| crystal | symmetry | system | method | strain energy Es [meV/atom] | uniaxial tensile stress (negative in compression) [GPa] |
|---|---|---|---|---|---|
| Li10SiP2Se12 | P42mc | +1% uniaxial strain along [100] | DFT (r2SCAN) | 0.181 | 0.259 |